Simulation summary

HSE06 hybrid DFT run on Mn3Ti3Te2O16 (Cm) finished: largest unsigned sphere-projected magnetic moment among manganese sites = 4.12 μ_B
r2SCAN meta-GGA run on La6Ir3Au2 (C2/m) finished: mean Bader charge on lanthanum atoms = 1.38 e, mean Bader charge on iridium atoms = -1.89 e, mean Bader charge on gold atoms = -1.32 e
r2SCAN meta-GGA run on LiNbCoAl (F-43m) finished: electron DOS mass m_de = 0.84 mₑ, effective density of states in the conduction band at 300 K = 1.9e+19 per cm³, splitting between the lowest and second-lowest conduction bands = 0.14 eV, effective mass of a hole (m*_h) = 0.40 mₑ, hole DOS effective mass = 1.4 mₑ, effective valence band density of states (300 K) = 4.2e+19 per cm³
r2SCAN meta-GGA run on TlAgTiF6 (P3, trigonal) finished: distance to the convex hull = 26 meV atom⁻¹, atomization energy per atom = 4.43 eV/atom, D_calc = 5.41 g/cm^3, ΔE_f with SOC = -2.751 eV/atom
r2SCAN meta-GGA run on FeRhIrPt (Pmmm, orthorhombic) finished: magnitude of m_s(Fe) with SOC = 3.39 μ_B
r2SCAN meta-GGA run on GdLuCu2O2S2 (P4mm) finished: max. atomic-sphere spin moment m_s = 6.84 μ_B
r2SCAN+rVV10 run on Ba2CdAsP (Cmc2_1, orthorhombic) finished: electron effective mass along the b axis = 0.20 mₑ, electron effective mass along the c axis = 0.22 mₑ, electron effective mass along the a axis = 0.29 mₑ
r2SCAN+rVV10 run on Mg2RhBi5 (Cmcm, orthorhombic) finished: interband ε_2 at 3 eV = 15, interband ε_2 at 5 eV = 6.0